## AbBcBbA BcCaCcB to AbBcBbA CaAbAaC sliding transition of a parallel MoSi2N4 bilayer, under a vertical pressure of 1 GPa, sites lettered from the bottom, anions in capitals
rev-vdW-DF2 results
remark: not checked against measurements
shear domain-wall energy per unit length in the FK model: 1.732 eV/nm
E_DW (tensile wall, FK model): 2.902 eV/nm
domain wall width w_tensile (FK model): 10.73 nm